Calculated properties

InGaZnO₄ (amorphous, quench rate = 270 K/ps), O atom (bonded to 1 In, 1 Ga and 2 Zn; 2.81 Å from the defect) at an O vacancy with one H 2.3 Å away (charge -1; as H on metal; the missing O was bonded to 2 In and 2 Zn; the metals nearest to the vacant site are Zn at 1.6 Å, In at 1.8 Å, Zn at 1.9 Å, In at 2.3 Å and Ga at 3.4 Å) / LAK on r2SCAN geometries (remark: such values missed their lab check; a learned potential made the glass; it may ionize in a larger cell; metals trap two of the electrons, and in HSE06 such forms are almost never as stable as charge +1) / quadrupole coupling C_Q of ¹⁷O: 3.55 MHz
amorphous In-Zn oxide (In:Zn = 2:1), O atom (bonded to 3 In and 1 Zn; 3.66 Å from the defect) at an O vacancy (charge 0; the missing O was bonded to 3 In; nearest metals In at 1.6 Å, In at 2.0 Å, In at 2.1 Å, Zn at 3.6 Å and Zn at 3.6 Å) / HSE06 on r2SCAN geometries (remark: such values missed their lab check; a learned potential made the glass) / quadrupole coupling C_Q of ¹⁷O: 2.22 MHz
amorphous In-Ga-Zn oxide (In:Ga:Zn = 3:2:1), O atom (bonded to 1 Ga and 2 Zn; 3.75 Å from the defect) at an O vacancy holding two H (charge +2; as one H on metal and a hydroxyl; the missing O was bonded to 3 In and 1 Ga; nearest metals In at 2.1 Å, In at 2.2 Å, Ga at 2.4 Å, In at 2.4 Å and Ga at 3.7 Å) / LAK on r2SCAN geometries (remark: such values missed their lab check; a learned potential made the glass) / quadrupole coupling C_Q of ¹⁷O: 5.04 MHz
amorphous In-Ga-Zn-O (In:Ga:Zn = 2:3:1), O atom (bonded to 1 In and 2 Ga; 3.47 Å from the defect) at an O vacancy holding two H (charge 0; as two H on metals; the missing O was bonded to 1 In and 2 Ga; nearest metals Ga at 1.8 Å, In at 2.2 Å, Ga at 2.4 Å, Ga at 3.4 Å and Ga at 3.8 Å) / HSE06 on r2SCAN geometries (remark: such values missed their lab check; a learned potential made the glass) / quadrupole coupling C_Q of ¹⁷O: 5.14 MHz
amorphous In-Ga-Zn oxide (In:Ga:Zn = 3:1:1), O atom (bonded to 2 In and 1 Zn; to 2 In and 2 Zn without the defect; 3.23 Å from the defect) at an O vacancy holding one H (charge +1; as H on metal; the missing O was bonded to 2 In and 2 Zn; nearest metals Zn at 1.5 Å, In at 2.2 Å, In at 2.3 Å, Zn at 2.3 Å and Zn at 3.4 Å) / HSE06 on r2SCAN geometries (remark: such values missed their lab check; a learned potential made the glass; the sign means little, as η is near 1) / quadrupole coupling C_Q of ¹⁷O: -4.24 MHz
amorphous GaZnO_x (Ga/Zn = 1/2), O atom (bonded to 1 Ga and 3 Zn; 2.79 Å from the defect) at interstitial H (charge -1; as H on metal; nearest metals Zn at 1.7 Å, Ga at 1.7 Å, Ga at 2.7 Å, Zn at 2.8 Å and Zn at 3.1 Å) / HSE06 on r2SCAN geometries (remark: such values missed their lab check; a learned potential made the glass; usually not the lowest form at this charge) / quadrupole coupling C_Q of ¹⁷O: 1.76 MHz
amorphous InGaO_x (In/Ga = 1/2), O atom (bonded to 2 In and 1 Ga; 2.77 Å from the defect) at an O vacancy (charge 0; the missing O was bonded to 2 In and 1 Ga; nearest metals Ga at 1.6 Å, In at 1.7 Å, In at 2.7 Å, In at 2.9 Å and Ga at 3.4 Å) / DFT (r2SCAN) (remark: such values missed their lab check; a learned potential made the glass; the sign means little, as η is near 1) / quadrupole coupling C_Q of ¹⁷O: 5.42 MHz / field-gradient asymmetry η: 0.92
amorphous In-Ga-Zn-O (In:Ga:Zn = 1:2:1), O atom (bonded to 1 In, 1 Ga and 2 Zn at 1.91 to 2.39 Å), quenched structure 5, no defects / r2SCAN with semicore states (remark: such values missed their lab check; a learned potential made the glass) / quadrupole coupling C_Q of ¹⁷O: 4.62 MHz
amorphous InZnO_x (In/Zn = 1/3), O atom (bonded to 2 In and 2 Zn; 3.43 Å from the defect) at interstitial H (charge +1; as a hydroxyl; nearest metals Zn at 2.3 Å, Zn at 2.4 Å, Zn at 2.5 Å, Zn at 2.8 Å and In at 3.3 Å) / LAK on r2SCAN geometries (remark: such values missed their lab check; a learned potential made the glass; includes a lasting rearrangement of the glass) / quadrupole coupling C_Q of ¹⁷O: 1.88 MHz
amorphous In-Ga-Zn-O (In:Ga:Zn = 2:1:3), O atom (bonded to 2 In and 1 Zn; 2.67 Å from the defect) at an O vacancy holding one H (charge +1; as H on metal; the missing O was bonded to 3 In; nearest metals In at 2.1 Å, In at 2.2 Å, In at 2.6 Å, Ga at 2.7 Å and Ga at 3.2 Å) / DFT (r2SCAN) (remark: such values missed their lab check; a learned potential made the glass) / quadrupole coupling C_Q of ¹⁷O: 5.16 MHz / field-gradient asymmetry η: 0.41
amorphous InZnO_x (In/Zn = 5/1), O atom (bonded to 3 In and 1 Zn; 3.41 Å from the defect) at an O vacancy with one H 2.1 Å away (charge -1; as H on metal; the missing O was bonded to 3 In; the metals nearest to the vacant site are In at 1.7 Å, In at 1.8 Å, In at 2.2 Å, In at 3.6 Å and In at 3.9 Å) / HSE06 on r2SCAN geometries (remark: such values missed their lab check; a learned potential made the glass; the structure isn't a minimum in HSE06; metals trap two of the electrons, and in HSE06 such forms are almost never as stable as charge +1; the sign means little, as η is near 1) / quadrupole coupling C_Q of ¹⁷O: 3.46 MHz
amorphous In-Ga oxide (In:Ga = 1:1), O atom (bonded to 1 In and 2 Ga; 2.62 Å from the defect) at an O vacancy (charge +2; the missing O was bonded to 1 In and 3 Ga; nearest metals Ga at 2.2 Å, Ga at 2.3 Å, Ga at 2.3 Å, In at 2.7 Å and Ga at 3.0 Å) / DFT (r2SCAN) (remark: such values missed their lab check; a learned potential made the glass) / quadrupole coupling C_Q of ¹⁷O: 4.04 MHz / field-gradient asymmetry η: 0.22
amorphous GaZnO_x (Ga/Zn = 1/1), O atom (bonded to 1 Ga and 2 Zn at 1.82 to 1.91 Å) (the higher in coupling of 2 such), quenched structure 7, no defects / LAK on r2SCAN geometries (remark: such values missed their lab check; a learned potential made the glass) / quadrupole coupling C_Q of ¹⁷O: 3.57 MHz
amorphous In-Ga-Zn-O (In:Ga:Zn = 1:3:6), O atom (bonded to 1 Ga and 2 Zn at 1.79 to 1.93 Å), quenched structure 5, no defects / r2SCAN with semicore states (remark: such values missed their lab check; a learned potential made the glass) / quadrupole coupling C_Q of ¹⁷O: 5.27 MHz
amorphous In-Ga-Zn-O (In:Ga:Zn = 1:4:1), O atom (bonded to 1 In, 1 Ga and 1 Zn; 2.71 Å from the defect) at an O vacancy holding one H (charge -1; as H on metal; the missing O was bonded to 2 Ga and 1 Zn; nearest metals Ga at 1.5 Å, Ga at 1.5 Å, Zn at 2.1 Å, Zn at 3.5 Å and Zn at 3.6 Å) / LAK on r2SCAN geometries (remark: such values missed their lab check; a learned potential made the glass; metals trap two of the electrons, and in HSE06 such forms are almost never as stable as charge +1) / quadrupole coupling C_Q of ¹⁷O: -4.85 MHz
amorphous In-Ga-Zn-O (In:Ga:Zn = 5:1:3), O atom (bonded to 2 In and 2 Zn; 3.32 Å from the defect) at an O vacancy holding one H (charge +1; as H on metal; the missing O was bonded to 3 In and 1 Zn; nearest metals Zn at 1.9 Å, In at 2.1 Å, In at 2.2 Å, In at 2.8 Å and Zn at 3.0 Å) / LAK on r2SCAN geometries (remark: such values missed their lab check; a learned potential made the glass) / quadrupole coupling C_Q of ¹⁷O: 2.42 MHz
amorphous InGaO_x (In/Ga = 1/5), O atom (bonded to 1 In and 2 Ga; 3.09 Å from the defect) at interstitial H (charge -1; as a hydroxyl; nearest metals Ga at 2.6 Å, Ga at 2.7 Å, Ga at 2.8 Å, Ga at 2.9 Å and Ga at 3.0 Å) / HSE06 on r2SCAN geometries (remark: such values missed their lab check; a learned potential made the glass; metals trap two of the electrons, and in HSE06 such forms are almost never as stable as charge +1; includes a lasting rearrangement of the glass) / quadrupole coupling C_Q of ¹⁷O: 5.85 MHz
amorphous In-Ga oxide (In:Ga = 3:1), O atom (bonded to 2 In and 1 Ga at 1.82 to 2.13 Å), defect-free, quenched sample 8 / r2SCAN with semicore states (remark: such values missed their lab check; a learned potential made the glass) / quadrupole coupling C_Q of ¹⁷O: 5.56 MHz
a-In₂O₃, O atom (bonded to 4 In; 3.36 Å from the defect) at an O vacancy holding one H (charge +1; as H on metal; the missing O was bonded to 4 In; nearest metals In at 2.3 Å, In at 2.4 Å, In at 2.5 Å, In at 2.5 Å and In at 3.0 Å) / LAK on r2SCAN geometries (remark: such values missed their lab check; a learned potential made the glass) / quadrupole coupling C_Q of ¹⁷O: 1.71 MHz
amorphous GaZnO_x (Ga/Zn = 5/1), O atom (bonded to 3 Ga; 3.20 Å from the defect) at an O vacancy (charge 0; the missing O was bonded to 1 Ga and 2 Zn; nearest metals Ga at 1.5 Å, Zn at 1.6 Å, Zn at 2.5 Å, Ga at 3.2 Å and Ga at 3.5 Å) / HSE06 on r2SCAN geometries (remark: such values missed their lab check; a learned potential made the glass) / quadrupole coupling C_Q of ¹⁷O: 6.61 MHz
amorphous In-Zn oxide (In:Zn = 1:5), O atom (bonded to 1 In and 3 Zn; 2.98 Å from the defect) at interstitial H (charge +1; as a hydroxyl; nearest metals Zn at 2.4 Å, Zn at 2.4 Å, Zn at 2.5 Å, Zn at 2.6 Å and Zn at 2.7 Å) / LAK on r2SCAN geometries (remark: such values missed their lab check; a learned potential made the glass; includes a lasting rearrangement of the glass) / quadrupole coupling C_Q of ¹⁷O: 2.37 MHz
amorphous In-Ga oxide (In:Ga = 2:1), O atom (bonded to 4 In; 3.59 Å from the defect) at interstitial H (charge -1; as a hydroxyl; nearest metals In at 2.8 Å, In at 2.8 Å, In at 3.0 Å, In at 3.0 Å and In at 3.2 Å) / HSE06 on r2SCAN geometries (remark: such values missed their lab check; a learned potential made the glass; metals trap two of the electrons, and in HSE06 such forms are almost never as stable as charge +1; includes a lasting rearrangement of the glass) / quadrupole coupling C_Q of ¹⁷O: 2.74 MHz
amorphous In-Ga-Zn-O (In:Ga:Zn = 3:1:2), O atom (bonded to 3 In and 1 Zn; 2.99 Å from the defect) at interstitial H (charge -1; as H on metal; nearest metals In at 1.9 Å, In at 2.0 Å, Zn at 2.3 Å, Zn at 2.8 Å and In at 3.2 Å) / DFT (r2SCAN) (remark: such values missed their lab check; a learned potential made the glass; usually not the lowest form at this charge) / quadrupole coupling C_Q of ¹⁷O: -1.63 MHz / field-gradient asymmetry η: 0.43
amorphous In-Ga-Zn-O (In:Ga:Zn = 4:1:1), O atom (bonded to 1 In, 1 Ga and 1 Zn; 3.25 Å from the defect) at an O vacancy holding one H (charge +1; as H on metal; the missing O was bonded to 2 In, 1 Ga and 1 Zn; nearest metals Ga at 1.6 Å, Zn at 2.1 Å, In at 2.4 Å, In at 2.5 Å and Ga at 3.2 Å) / DFT (r2SCAN) (remark: such values missed their lab check; a learned potential made the glass) / quadrupole coupling C_Q of ¹⁷O: 5.18 MHz / field-gradient asymmetry η: 0.51
amorphous GaZnO_x (Ga/Zn = 1/5), O atom (bonded to 1 Ga and 2 Zn; 2.68 Å from the defect) at interstitial H (charge -1; as a hydroxyl; nearest metals Zn at 2.4 Å, Zn at 2.4 Å, Zn at 2.5 Å, Ga at 2.6 Å and Zn at 2.8 Å) / HSE06 on r2SCAN geometries (remark: such values missed their lab check; a learned potential made the glass; metals trap two of the electrons, and in HSE06 such forms are almost never as stable as charge +1) / quadrupole coupling C_Q of ¹⁷O: 4.29 MHz
a-Ga₂O₃, O atom (bonded to 3 Ga; 3.78 Å from the defect) at an O vacancy with one H 2.9 Å away (charge -1; as H on metal; the missing O was bonded to 3 Ga; the metals nearest to the vacant site are Ga at 1.3 Å, Ga at 1.6 Å, Ga at 2.6 Å, Ga at 3.5 Å and Ga at 3.5 Å) / HSE06 on r2SCAN geometries (remark: such values missed their lab check; a learned potential made the glass; metals trap two of the electrons) / quadrupole coupling C_Q of ¹⁷O: 5.13 MHz
amorphous In-Ga-Zn-O (In:Ga:Zn = 2:1:2), O atom (bonded to 2 In and 2 Ga at 1.93 to 2.42 Å), quenched structure 7, no defects / LAK on r2SCAN geometries (remark: such values missed their lab check; a learned potential made the glass; the sign means little, as η is near 1) / quadrupole coupling C_Q of ¹⁷O: 2.13 MHz